Within r2SCAN, Sr2InGa3Al4 (P-4m2) is found to have a minimum Ga–Al interatomic distance of 2.54 Å, a minimum In–Al interatomic distance of 2.72 Å and a minimum Sr–Al interatomic distance of 3.42 Å.
Rb₃MgCd₂F₉ (P3̄m1) was studied in r2SCAN, where its formation energy relative to the convex hull equals 1 meV per atom, its cohesive energy per atom equals 3.93 eV per atom and its ρ_calc equals 4.76 g/cm3.
MgAg5Zn2Ga (Cmc21) was studied in r2SCAN, where its Mg-site Vzz equals 0.18 ×10²¹ V/m², its EFG asymmetry parameter η at the Mg site equals 0.60, its magnitude of the Mg quadrupole coupling constant equals 0.850 MHz, its position of the highest-frequency peak in the magnesium NQR spectrum equals 0.240 MHz, its Ga-site Vzz equals 4.76 ×10²¹ V/m² and its EFG asymmetry parameter η at the Ga site equals 0.95.
CaPbBi₂O₆ (R3) was studied in r2SCAN, where its formation energy relative to the convex hull equals 29 meV per atom, its cohesive energy per atom equals 4.25 eV per atom, its ρ_calc equals 8.12 g/cm3 and its heat of formation with spin-orbit effects included equals -1.480 eV per atom.
C₁₉H₁₈O₂ (Cc) was studied in r2SCAN+rVV10, where its DOS effective mass md* of the conduction band equals 6.4 m₀, its effective density of states in the conduction band at 300 K equals 4.1e+20 cm^-3, its E_CB2 − E_CB1 equals 0.01 eV, its effective mass of holes equals 10 m₀, its DOS effective mass m*_DOS (holes) equals 8.7 m₀ and its effective density of states in the valence band at 300 K equals 6.4e+20 cm^-3.
Within r2SCAN, LiRhSnO4 (Imma) is found to have a first-order pressure coefficient of the electronic gap of 9.0 meV/GPa, a calculated band-gap deformation potential dE_g/d ln V of -1.06 eV, a calculated hydrostatic deformation potential of the lowest direct gap (dE/d ln V) of -1.06 eV and a B of 117 GPa.
Tl₃Ac₃US₈ (R3̄m) was studied in r2SCAN+rVV10, where its U-projected spin moment magnitude from a calculation with spin-orbit coupling equals 1.76 Bohr magnetons and its net μ_spin (SOC) equals 1.88 μB per formula unit.
Ba2TbSbO6 (Fm-3m) was studied in r2SCAN, where its electron effective mass equals 0.41 m₀.